Calculated properties

| compound | system | functional | site spin magnetisation (Voronoi-cell integration) [electrons] | site-projected net spin of s character (PAW sphere) [electrons] | atomic p spin population ρp (PAW sphere) [electrons] |
|---|---|---|---|---|---|
| Si-I | substitutional sulfur dopant, charge +1, spin 1/2, about C3v symmetry, nucleus: Si with 3 Si at 2.35 Å and 1 S at 2.42 Å, 3.97 Å from the atom with the most spin | HSE06 | 0.099 | 0.003 | 0.033 |